DFT results

clean RuAl(110) surface after uptake of 16.0 Cl atoms/nm², removal of one surface atom as AlCl3(g), 1.00 nm² surface cell | r2SCAN+rVV10 (remark: not checked against measurements; a rebuilt layer, which a real surface needn't reach; an upper bound; r2SCAN+rVV10's magnetism here may be an artefact) | removal energy at the easiest site found, with any ligands taken from the surface 0.88 eV
clean Nb(110) surface after uptake of 9.8 F atoms/nm², removal of one surface atom as NbF3(g), 0.92 nm² surface cell | rev-vdW-DF2//r2SCAN+rVV10 (remark: not checked against measurements; an upper bound) | removal energy at the easiest site found, with any ligands taken from the surface 7.46 eV